According to B3LYP-D4/C-PCM, the second transition state in the aqueous cleavage of the Sc-O bond of Sc(OH)2(H2O)-OSc(OH)2(H2O) (a cluster model of Sc2O3) by H2O2 (keeping its O-O bond) (3 further explicit waters, etchant at 1 mol/L, a path on which the metal first binds the new group; at this point: H transfer) has a scandium–oxygen separation along the bond to the leaving group of 2.088 angstrom and an imaginary frequency (absolute value) of 497 1/cm.